When a N–vacancy defect pair (N_i–V_Hf) in hafnium disilicide (HfSi2) in Cmcm, No. 63 is calculated with DFT (PBEsol) (remark: not checked against measurements), the relative formation energy of N (most stable site = 0) under extreme Hf-rich conditions, at which a native defect forms at no energy cost is 1.98 eV, the relative formation energy of N (most stable site = 0) under extreme Si-rich conditions, at which a native defect forms at no energy cost is 0.00 eV and the formation energy above that of the most favorable N site, for chemical potentials at the middle of their allowed range is 0.14 eV.

When a N–vacancy defect pair (N_i–V_Cu) in copper (Cu) in Fm-3m, No. 225 is calculated with r2SCAN meta-GGA (remark: not checked against measurements), the site energy of N relative to its most favourable site, E_f − E_f,min is 0.82 eV.